Calculations on Sr2PbTiO6 in P21/c with DFT (r2SCAN) yield an E(VB) − E(VB−1) of 0.00 eV.

Calculations on SrZnAl in No. 64 with DFT (r2SCAN) yield a Fermi-level DOS projected onto Sr 4d orbitals (per eV per Sr atom) of 0.68, a Fermi-level DOS projected onto Zn 3d orbitals (per eV per Zn atom) of 0.010 and a Fermi-level DOS projected onto Al 3p orbitals (per eV per Al atom) of 0.86.